- calcite-type lutetium orthoborate, temperature: 300: HSE06 BTE-predicted c-direction phonon thermal conductivity κph at 300 K in HSE06 10.06 W m-1 K-1
- Pb2HfGeO6 (R3m): r²SCAN computed VBM–CBM gap 3.31 eV
- NbSc2B5(110) slab (Pmma, No. 51): r²SCAN workfunction 3.78 eV
- r-boron monosulfide: r²SCAN volume per atom 14.5 Å³ per atom
- AcCsS2(10-11) slab (R-3m, No. 166): r2SCAN+rVV10 surface energy 0.62 J m-2
- Ir2TiHfLi2GeSi (P-4m2, No. 115), temperature: 900, bands: hse06, carriers: holes, doping: 19: perturbation theory (r2SCAN) ε∞ (AMSET input) 16.0
- V5Nb3O20 (P4/n, No. 85): r2SCAN+U, of the electrons alone, at long wavelengths refr. index 2.270, birefringence magnitude 0.360
- SnIn3Pt2Pd2Ti4Li3 (Cm, No. 8): HSE06 computed VBM–CBM gap 0.95 eV
- Sr3BN3 (P4/mmm, No. 123): HSE06 computed VBM–CBM gap 1.33 eV
- CuZn2GaS4 (I-4), temperature: 300: Boltzmann equation in PET-MAD, on a structure that the potential relaxed and DFT didn't mean LTC at 300 K (phonon Boltzmann equation, machine-learned force field) 10.73 W m-1 K-1, highest principal lattice thermal conductivity at 300 K from the Peierls–Boltzmann equation with a machine-learned force field 10.96 W m-1 K-1, smallest eigenvalue of κ_lat (ML potential, phonon BTE, T = 300 K) 10.28 W m-1 K-1, κph anisotropy ratio (max/min, 300 K, MLFF + BTE) 1.07, Tr(κL)/3 of the isotope-pure crystal at 300 K from the phonon Boltzmann equation with an ML interatomic potential 10.88 W m-1 K-1, MLIP-BTE average phonon linewidth normalized by frequency at 300 K 2.34 %
- TiVSi4 (F222): r²SCAN computed VBM–CBM gap 0.00 eV
- PdIBr (R-3): r²SCAN mass density 4.94 g/cc, energy relative to competing phases 55 meV/atom, cohesion energy 2.54 eV atom⁻¹